Calculated properties

Formula, Case, Functional, Remark, Correlation energy U including structural relaxation [eV]
+2 charged peroxide defect (self-trapped holes) in amorphous InGaZnO4 with a low density of 4.75 g cm⁻³, "on atoms within a few Å of an O site at the VBM, initially bonded to Zn (1.85 Å), Zn (1.91 Å) and In (2.08 Å)", HISS, "a learned potential made the glass; not checked against measurements, and a related check on crystals missed; a single hole may be bound too weakly; one site in one model; includes a lasting rearrangement of the glass", -0.21